DFT results

| Formula | Symmetry | Case | Method | Remark | Result |
|---|---|---|---|---|---|
| Sr3Ca3CoCu2Al3 | Cm, monoclinic | at 2 gigapascals | rVV10 | - | near-Fermi-level density of states (DOS, window half-width ≈ 0.4 eV) 0.892 states/eV per atom |
| W2Ga | Fmmm, orthorhombic | - | SG4 | doubtful: the average over energy may be far from the value at the Fermi level itself, and can even change the other way | near-Fermi-level density of states (DOS, window half-width ≈ 0.4 eV) 0.659 states/eV per atom |
| In5AlN3P3 | P3m1, trigonal | - | MS-B86bl | - | near-Fermi-level density of states (DOS, window half-width ≈ 0.4 eV) 0.060 states/eV per atom |
| Pt2Pd2Zn | C2/m, monoclinic | - | DFT-r2SCAN | - | near-Fermi-level density of states (DOS, window half-width ≈ 0.4 eV) 0.912 states/eV per atom |
| Ca2Os2SiGeC | Cm | - | DFT-r2SCAN | - | near-Fermi-level density of states (DOS, window half-width ≈ 0.4 eV) 0.331 states/eV per atom; highest zone-center phonon frequency of the computed cell 926.9 1/cm; alloy formation enthalpy from the C2/m parent compounds Ca2Os2Ge2C and Ca2Os2Si2C -2.118 meV per atom |
| Al8As3N5 | I-4m2 | - | optB86b-vdW | - | near-Fermi-level density of states (DOS, window half-width ≈ 0.4 eV) 0.156 states/eV per atom |
| Ru4NiPd3P4 | P-43m, cubic | - | DFT-HSE06 | doubtful | near-Fermi-level density of states (DOS, window half-width ≈ 0.4 eV) 0.384 states/eV per atom |
| Sc3HfTa2P6 | C2/m | - | DFT-r2SCAN | - | near-Fermi-level density of states (DOS, window half-width ≈ 0.4 eV) 0.359 states/eV per atom |
| Ba2IrNiO6 | Fm-3m | - | rev-vdW-DF2+SOC | - | near-Fermi-level density of states (DOS, window half-width ≈ 0.4 eV) 0.487 states/eV per atom; highest spin moment of any atom 1.592 Bohr magnetons; largest absolute orbital contribution to an atom's magnetic moment 0.108 Bohr magnetons |
| V5Ru3 | Cmmm, orthorhombic | - | HSE12 | - | near-Fermi-level density of states (DOS, window half-width ≈ 0.4 eV) 0.500 states/eV per atom |
| W2RuCuAl8 | P312, trigonal | - | WC | - | near-Fermi-level density of states (DOS, window half-width ≈ 0.4 eV) 0.611 states/eV per atom |
| ZrTiTa2Si2 | P4mm, tetragonal | - | DFT-PBEsol | - | near-Fermi-level density of states (DOS, window half-width ≈ 0.4 eV) 0.491 states/eV per atom; highest zone-center phonon frequency of the computed cell 392.1 1/cm; alloy formation enthalpy from the P4/nmm parent compounds ZrTaSi and TiTaSi 14.14 meV per atom |
| ZrAgIn | Cmcm, orthorhombic | - | HISS | - | near-Fermi-level density of states (DOS, window half-width ≈ 0.4 eV) 0.530 states/eV per atom |
| W2IrNi | Pmmm, orthorhombic | - | r²SCAN+rVV10 | - | near-Fermi-level density of states (DOS, window half-width ≈ 0.4 eV) 0.630 states/eV per atom |
| V3MoS5Se3 | P3m1, trigonal | using the W3MoS5Se3 cell parameters | PBEsol+SOC | - | near-Fermi-level density of states (DOS, window half-width ≈ 0.4 eV) 0.407 states/eV per atom; highest spin moment of any atom 0.744 Bohr magnetons; largest absolute orbital contribution to an atom's magnetic moment 0.010 Bohr magnetons |
| ZrRh5 | P2/m, monoclinic | - | DFT (LDA) | - | near-Fermi-level density of states (DOS, window half-width ≈ 0.4 eV) 1.124 states/eV per atom |
| Zr2Ta2SiGe | Imma, orthorhombic | (001) plane strained biaxially by +2% | OFR2 | - | near-Fermi-level density of states (DOS, window half-width ≈ 0.4 eV) 0.468 states/eV per atom |
| SrMo2SiGeC | P4mm, tetragonal | - | DFT-r2SCAN | - | near-Fermi-level density of states (DOS, window half-width ≈ 0.4 eV) 0.429 states/eV per atom; highest zone-center phonon frequency of the computed cell 700.5 1/cm; alloy formation enthalpy from the P4/mmm parent compounds SrMo2Si2C and SrMo2Ge2C -3.843 meV per atom |
| CuGe2P3 | Cm, monoclinic | - | r²SCAN+D3(BJ) | - | near-Fermi-level density of states (DOS, window half-width ≈ 0.4 eV) 0.075 states/eV per atom |
| Pt3AuZn2 | P4/mmm, tetragonal | - | SOGGA | - | near-Fermi-level density of states (DOS, window half-width ≈ 0.4 eV) 0.334 states/eV per atom |
| TiPd2 | Fmmm, orthorhombic | - | DFT-r2SCAN | - | near-Fermi-level density of states (DOS, window half-width ≈ 0.4 eV) 0.588 states/eV per atom; highest zone-center phonon frequency of the computed cell 255.7 1/cm |
| Sn5Ge4Si3 | Cm, monoclinic | - | DFT (LDA) | - | near-Fermi-level density of states (DOS, window half-width ≈ 0.4 eV) 0.136 states/eV per atom |
| TaTiCo4Al4 | Cmmm, orthorhombic | - | DFT-PBEsol | - | near-Fermi-level density of states (DOS, window half-width ≈ 0.4 eV) 0.821 states/eV per atom; spin polarization near the Fermi level -35.77 %; Voigt–Reuss–Hill shear modulus 79.45 GPa; E_VRH 205.7 GPa; highest zone-center phonon frequency of the computed cell 361.2 1/cm; highest spin moment of any atom 1.374 Bohr magnetons |
| Ru4NiRh3P4 | P-43m | - | r²SCAN+rVV10 | doubtful | near-Fermi-level density of states (DOS, window half-width ≈ 0.4 eV) 0.693 states/eV per atom |